Task: estimate the HSE06 result for Na2AlBO4 (I-4, tetragonal).
Answer: calculated least direct gap 6.69 eV

Experimentally, CrVO4 (Cmcm) has an ordered moment of 2.1 μB (for Cr, 4.2 K).
Task: estimate the PBE result for chromium vanadium oxide (CrVO4) (Cc, monoclinic).
Answer: largest atomic moment 2.04 μB, magnetisation 0.00 T and lead of parallel spins over the best other order -6.1 meV per magnetic atom

Q: What does r2SCAN give for Zr3Pd intermetallic (I-42m, tetragonal)?
A: The shear modulus is 27 GPa and the Young's modulus is 76 GPa.

Task: estimate the r2SCAN+rVV10 result for Cd2AsBr2 (P2_1/c, monoclinic).
Answer: volume 27.4 Å³ per atom

Task: estimate the r2SCAN, at 0 K, by one route result for rhombohedral BiAlO3.
Answer: spontaneous polarisation 93.0 μC/cm²

Task: estimate the a learned potential, which relaxed it where DFT didn't result for HfBTe3 (R-3, rhombohedral).
Answer: volume, as a learned potential alone relaxes it 26.57 Å³ per atom, formation energy, as a learned potential alone relaxes it -0.491 eV per atom and energy above rivals, as a learned potential alone relaxes it 152 meV per atom

Q: What does r2SCAN give for TaFe3 intermetallic (P-4m2, tetragonal)?
A: The volume is 13.1 Å³ per atom.

Q: What does PBE give for Na5LiAs2 (Pmmn)?
A: The volume is 23.8 Å³ per atom.

Q: What does PBE give for molybdenum rhenium oxide (MoReO6) (Fm-3m, cubic)?
A: The volume is 13.7 Å³ per atom.

Task: estimate the r2SCAN result for scandium tantalum oxide (ScTaO4) (I-4m2, tetragonal).
Answer: magnetic moment 0.00 μB per atom

Q: What does r2SCAN give for BiCrO3 (Pnma)?
A: The formation energy is -1.84 eV per atom.

Q: What does PBE give for Li3Ni2Ga3 intermetallic (I-42d, tetragonal)?
A: The volume is 12.9 Å³ per atom.

Q: What does PBE give for cesium iron phosphide (CsFeP) (P4/nmm, tetragonal)?
A: The volume is 30.5 Å³ per atom.

Q: What does r2SCAN give for potassium niobium selenide (KNbSe3) (Pna2_1, orthorhombic)?
A: The magnetic moment is 0.00 μB per atom.

Task: estimate the HSE06 result for ThGeO4 (I41/amd).
Answer: calculated band gap 5.77 eV

Q: What does PBE+U give for CoFeO2 (C2/m)?
A: The volume is 10.3 Å³ per atom.